First-principles data

Formula  Space group  Case  Theory  Remark  Result
a-InGaZnO (In:Ga:Zn = 1:4:1)  -  In atom (with a share of the trapped electrons; neighbours O at 2.08, 2.12, 2.18, 2.54 and 2.60 Å; nearest metal Ga at 3.01 Å; 1.94 Å from the defect) at an O vacancy (charge 0; the missing O was bonded to 1 In and 2 Ga; nearest metals Ga at 1.3 Å, In at 1.9 Å, Ga at 2.0 Å, Zn at 3.3 Å and Ga at 3.4 Å)  LAK ΔSCF on r²SCAN geometries  not checked against measurements; a learned potential made the glass  In 3d binding energy relative to the average for indium in the defect-free film -0.14 eV
RhAl  Pm-3m  Br trapped at a vacancy of Al, Br next to 8 Rh and 6 Al  r2SCAN meta-GGA  -  Br Bader charge -0.36 e; volume of the Br atom's Bader basin 15.9 Å³
C vacancy with added H near the interface of nitrided SiO2 on the polar faces of 4H-SiC  -  interface 1 of nitrided SiO$_{2}$ on Si-face 4H-SiC (0001), 3.8 Å into the 4H-SiC  HSE06 hybrid DFT  one site in one model; this method missed its lab check  (+3/+1) charge transition level above the VBM of 4H-SiC 0.70 eV; (+1/0) charge transition level above the VBM of 4H-SiC 1.89 eV
Ir(111) with a quarter monolayer of O adsorbed at fcc hollows in a (2×2) pattern  -  Br atom (bonded to 3 Ir of the surface; Br-surface Ir 2.60 to 2.62 Å) of reacted SiBr4 (split into Br2Si (on Ir and O) and 2 × Br (on Ir)), adsorbed at a surface density of 0.98 × 10¹⁴ per cm²  r²SCAN on r²SCAN+rVV10 geometries  other products may be lower  Bader atomic charge q(Br) in the electronic ground state -0.17 e; Bader charge on core-ionised Br, counting the hole's positive charge 0.12 e; increase in the adsorbate's Bader electron population with the core hole (an overestimate of the charge transfer) 0.77
GaCl$_{2}$⁻ formation from gaseous Ga(SiCl$_{3}$)Cl$_{2}$ by electron-induced dipolar dissociation with loss of SiCl$_{3}$⁺  -  -  CCSD(T)//ωB97X-D3(BJ)  not checked against measurements  thermochemical threshold E$_{th}$(0 K) 7.65 eV
transition state for diffusion of N into the Si-terminated C49-TiSi2(021) surface  -  axes a < c < b, 1.2 N atoms/nm², between its most stable site on the surface and that up to 2.37 Å deep  rev-vdW-DF2  the real surface would probably be partly covered by its own adatoms  lower of the two N vibrational frequencies perpendicular to the path (host atoms fixed) 461 cm-1; wavenumber ν̃ of the higher of two localised N modes across the path in a static lattice 719 cm-1
gas-phase conversion of MoH(O)$_{2}$I to MoH$_{2}$(O)$_{2}$ via protonolysis by H$_{2}$ with release of HI  -  -  collision-limit rate theory on PW6B95-D3(BJ)//ωB97X-D3(BJ)  the same calculation in ωB97M-V missed its lab check on rates; no saddle was found, and the real rate may be far lower  log10 rate constant (upper bound, cm3 molecule-1 s-1, 100 °C, high-P limit) -28.6; log10 rate constant (upper bound, cm3 molecule-1 s-1, 200 °C, high-P limit) -24.4; log10 rate constant (upper bound, cm3 molecule-1 s-1, 300 °C, high-P limit) -21.6; log10 rate constant (upper bound, cm3 molecule-1 s-1, 400 °C, high-P limit) -19.7
a-InGaZnO (In:Ga:Zn = 1:3:2)  -  Ga atom (neighbours O at 1.88, 1.90, 1.98, 1.99 and 2.08 Å; nearest metal Ga at 2.95 Å; 2.54 Å from the defect) at interstitial H (charge +1; as a hydroxyl; nearest metals Ga at 2.5 Å, Ga at 2.5 Å, Ga at 3.3 Å, Zn at 3.4 Å and Ga at 3.5 Å)  r2SCAN meta-GGA  such values missed their lab check; a learned potential made the glass  ⁷¹Ga quadrupolar coupling constant C_Q -13.1 MHz; η (EFG) 0.62
AlH(CH$_{3}$)$_{2}$ on NiAl(110) (Al/Ni termination) precovered by N,N′-dimethylacetamidinate at 3.0 per nm²  -  1.64 nm² cell, Me-amd: N,N'-dimethylacetamidinate  r²SCAN+rVV10//rev-vdW-DF2  the same calculation in rev-vdW-DF2 missed its lab check on clean surfaces; the clean surface's cell may differ in width  adsorption energy relative to that on the clean surface (positive = destabilized) 0.66 eV
an antiparallel bilayer of CdI2-type ZnCl2 on PtS2 in AbC AcB stacking  -  sites lettered from the bottom, anions in capitals, strained to a common lattice  HSE06 on r²SCAN+rVV10 geometries  not checked against measurements  computed energy band gap 2.67 eV
ligand redistribution ScCl$_{3}$(g) + SiF$_{4}$(g) → ScCl$_{2}$F(g) + SiClF$_{3}$(g)  -  -  transition-state theory with Eckart tunneling on ωB97M-V//ωB97X-D3(BJ)  not checked against measurements; part of the path wasn't followed, so the barrier may be higher  log10 of the fraction of collisions leading to reaction at 100 °C (high-pressure limit) -5.5; log10 of the fraction of collisions leading to reaction at 200 °C (high-pressure limit) -5.3; log10 of the fraction of collisions leading to reaction at 300 °C (high-pressure limit) -5.2; log10 of the fraction of collisions leading to reaction at 400 °C (high-pressure limit) -5.1
aqueous cleavage of the Si-C bond of Si(OH)2F-CH2SiH3 (a cluster model of SiC or SiCO) by water (helped by ethylenediamine)  -  microsolvated by 3 extra waters, 1 mol/L etchant, associative route  r²SCAN-D4/SMD//B3LYP-D4  this method missed its lab check  G(reactant complex) − G(separated reactants) at 25 °C -9.7 kJ mol⁻¹; ΔG‡(TS1) relative to separated reactants (Si–O formation + 2 H transfers, 25 °C) 30.7 kJ mol⁻¹; ΔG$_{IM}$ relative to the sum of the isolated reactants (adduct intermediate, T = 25 °C) 25.3 kJ mol⁻¹; Gibbs free energy change from the separate reactants to transition state 2 (Si–C bond rupture with 2 H transfers) at 25 °C 106.2 kJ mol⁻¹; Gibbs free energy of the product complex relative to the separated reactants at 25 °C -92.7 kJ mol⁻¹
bare Si(100), with buckled dimers (p(2×2))  -  band of the Si-N stretch of N bonded to two C and Si (mixed with the N-C stretch of CH3 bonded to N; one mode per cell) at the reacting site after the step Hf(NEtMe)4 → Hf(NEtMe)3* + NEtMe*, 1.2 nm² cell  DFT (PBEsol)  not checked against measurements; the product may have lower forms; rough, from few k-points  I$_{IR}$ per cell (in-plane, x + y) 15 km/mol
4H-SiC  P6$_{3}$mc, hexagonal  defect pair of titanium replacing silicon and phosphorus replacing carbon, most stable geometry for each charge state  HSE06 hybrid DFT  not checked against measurements  (1+/0) thermodynamic transition level above the valence band edge 2.37 eV; dε(+1/0)/dP, referenced to the VBM 10 meV/GPa; linear pressure coefficient of E$_{CBM}$ − ε(+1/0) -8 meV/GPa
a-SiO$_{2}$ surface, OH coverage 4.1 nm⁻²  -  reaction O-H* + O-SnBr3* → (O)2SnBr2* + HBr (later ligand exchange; following O-H* + SnBr4 → O-SnBr3* + HBr; the grafted Sn is bonded to one O of the surface), periodic surface cell, 1.45 nm²  transition-state theory on RPBE//r²SCAN+rVV10  r2SCAN+rVV10 missed its lab check on barriers; one patch of a glass that a learned potential made  log10 of the rate constant in s⁻¹ at 100 °C -4.4; log10 of the rate constant in s⁻¹ at 200 °C -0.9; log10 of the rate constant in s⁻¹ at 300 °C 1.4; log10 of the rate constant in s⁻¹ at 400 °C 3.0
tetragonal SrTiO$_{3}$  -  defect pair of scandium replacing titanium and sodium replacing strontium, charge -1, spin 1/2, about C1 symmetry, nucleus: O with 1 Ti at 1.88 Å, 1 Sc at 2.06 Å, 1 Na at 2.70 Å and 2 Sr at 2.70 to 2.87 Å, 2.53 Å from the atom with the most spin  DD-PBE0 on HSE06 geometries  this charge is never the stable one; some of the distortion may be the host's own  ¹⁷O Fermi contact term -19.9 MHz; ¹⁷O dipolar hyperfine coupling T (A∥ = a$_{iso}$ + 2T) -24.9 MHz; quadrupolar coupling constant χ of oxygen-17 -2.92 MHz; net unpaired spin inside the atomic Voronoi polyhedron 0.155 electrons